Calculated properties

PW6B95-D3(BJ)//ωB97X-D3(BJ) predicts that the bimolecular gas-phase abstraction step H + HfF4 → HfF3 + HF (remark: the same calculation in ωB97M-V missed its lab check on activation energies; the saddle lies below the separated products; strong spin-orbit coupling is left out) has an activation enthalpy at 298 K (from separated reactants, doublet path) of 92.3 kJ/mol.